Compound & Case & Theory & Quadrupole coupling eQVzz/h of ⁶⁹Ga [MHz] & Field-gradient asymmetry η & Net spin on the atom (in its Voronoi cell) [electrons] & Net s spin on the atom (in its PAW sphere) [electrons] & Net p spin on the atom (in its PAW sphere) [electrons] & Net d spin on the atom (in its PAW sphere) [electrons] \\
\hline
wurtzite GaN & Ag substituting for Ga, charge 0, spin 1, about Cs symmetry, nucleus: Ga with 4 N at 1.93 to 1.95 Å, 1.93 Å from the atom with the most spin, mean of 2 alike & HSE06 & 6.28 & 0.89 & -0.002 & -0.004 & -0.006 & 0.007 \\